| compound | functional | remark | activation barrier from the separately adsorbed reactants [eV] |
|---|---|---|---|
| the reaction C2H2* + O* → CHC* + OH* on Ir(100) | r2SCAN+rVV10//rev-vdW-DF2 | the same calculation in rev-vdW-DF2 missed its lab check | 1.34 |